DFT results

tetragonal BaVO₂H (space group P4/mmm)
functional: HSE06
remark: doubtful: it includes the strain energy of another functional's geometry
ΔEf: -2.22 eV/atom

tetragonal Hf₄CuAl (space group P4/mmm)
functional: PBEsol
ΔEf: -0.19 eV/atom

CuZn5O6 (space group P3m1)
functional: PBEsol
remark: doubtful: the cell isn't fully relaxed
ΔEf: -1.28 eV/atom

Ti2MoRh (space group Fm-3m)
functional: LAK
remark: doubtful: it includes the strain energy of another functional's geometry
ΔEf: -0.50 eV/atom

hexagonal ZrScGa₄ (space group P6/mmm)
functional: rev-vdW-DF2
remark: doubtful: it includes the strain energy of another functional's geometry
ΔEf: -0.51 eV/atom

ZnMoF6 (space group R-3)
functional: r2SCAN
ΔEf: -2.66 eV/atom

Pb2HgS2Cl2 (space group C2/m)
functional: HSE06
ΔEf: -0.71 eV/atom

orthorhombic BaSmGe₂ (space group Cmcm)
functional: PET-OMat-S (machine-learned potential)
ΔEf: -0.69 eV/atom

C15 TaV₂ (space group Fd3̄m)
functional: LDA
ΔEf: -0.10 eV/atom

orthorhombic ordered GaAs₀.₅Sb₀.₅ (space group Amm2)
functional: PBEsol+D3(BJ)
remark: doubtful: it includes the strain energy of another functional's geometry
ΔEf: -0.15 eV/atom

cubic WCr₄Al (space group F4̄3m)
functional: HSE06
ΔEf: 0.67 eV/atom

orthorhombic Fe₃PtNi₂ (space group Pmma)
functional: PBEsol
ΔEf: -0.10 eV/atom